Simulation summary

DFT-LDA gives ordered In$_{0.2}$Ga$_{0.8}$P in R3m, no. 160 a cell volume per atom of 20.6 Å³ per atom.
GGA-PBEsol gives ordered AlP$_{0.8}$As$_{0.2}$ in I$\bar{4}$, no. 82 a cell volume per atom of 21.0 Å³ per atom.